Computed values

Mg2Au2Ag in P4/mbm by SevenNet-0 (machine-learned potential) → min. optical phonon freq. at Γ (imag. as negative) 34.92 1/cm
ordered Hf1.75Ti1.25N4 in Pm by PET-OMAD-S+D3(BJ) (machine-learned potential) → highest Gamma-point phonon wavenumber of the calculated cell 823.9 1/cm
SnFr2I4, film, in (100) orientation,, about 9 Å thick (on the ordered crystal's own axes) by TASK → ionisation energy 4.60 eV
In2AgAuNi in P3m1 by N12 → density of states N(E) averaged over approximately EF ± 0.4 eV 0.492 states/eV per atom
reznitskyite (VMgCaO4F), Y substitutional on Ca (Y_Ca), 1 in 4 by GW (G0W0@r2SCAN) → calculated widest gap in the density of states around EF 3.809 eV, calculated ε(lowest unoccupied) − ε(highest occupied) 2.827 eV
antifluorite magnesium germanide, (110) surface plane, 6.7 Å film by PET-MAD-S 1.6+D3(BJ) (machine-learned potential) → surface formation energy 1.13 J m⁻²
ordered Mg0.5Hg0.5S in I-42d, neutral Mg monovacancy (V_Mg), 40-atom cell by PBEsol+D3(BJ) (remark: doubtful: the moment doesn't fit the electron count, so bands are partly filled on this k-mesh) → net spin magnetisation per cell 1.239 Bohr magnetons, max. atomic spin moment ms 0.107 Bohr magnetons
Sn2ZnCd3O8 in Pm, neutral Zn antisite on the Sn site (Zn_Sn) (site 2 of 2), 28-atom cell, from the pure elements by optB88-vdW (remark: doubtful: it includes the strain energy of another functional's geometry) → formation enthalpy 3.35 eV
GaV4C2 in Cmcm, Cd substitutional on Ga (Cd_Ga), 1 in 6 by PBEsol → density of states N(E) averaged over approximately EF ± 0.4 eV 0.642 states/eV per atom
cobaltite (cobalt sulfarsenide) by r2SCAN+rVV10 → formation energy from the elements -0.56 eV atom⁻¹
cubic cerium dioxide, W substitutional on Ce (W_Ce), 1 in 16 by r2SCAN → energy of substitution 6.54 eV
VPt3 in Pm-3m by WC → density of states N(E) averaged over approximately EF ± 0.4 eV 1.020 states/eV per atom, degree of spin polarisation around EF 64.95 %, max. atomic spin moment ms 1.382 Bohr magnetons; vs experimental value: VPt3 (phase not stated): ordered moment 1 μB (for V, 1.7 K, atomically ordered)
SnSe5 in C2/m by rVV10 → min. optical phonon freq. at Γ (imag. as negative) 39.00 1/cm
Ni2Fe3Mn in P4mm, (110) surface plane, 4.0 Å film by HSE12s → density of states N(E) averaged over approximately EF ± 0.2 eV 0.340 states/eV per atom, degree of spin polarisation around EF -30.69 %, max. atomic spin moment ms 4.199 Bohr magnetons
NiCo in R-3m, (10-11) surface plane, 8.5 Å film by PBEsol+DMFT → largest local d moment surviving at long times in the paramagnet 1.212 Bohr magnetons, maximum instantaneous local moment of a d shell 1.748 Bohr magnetons, quasiparticle mass enhancement 1/Z 2.755
monoclinic gallium(III) sulfide in Cc, Bi substitutional on S (Bi_S) (site 2 of 3), 1 in 18 by vdW-DF2 (remark: doubtful) → net spin magnetisation per cell 0.333 Bohr magnetons, max. atomic spin moment ms 0.219 Bohr magnetons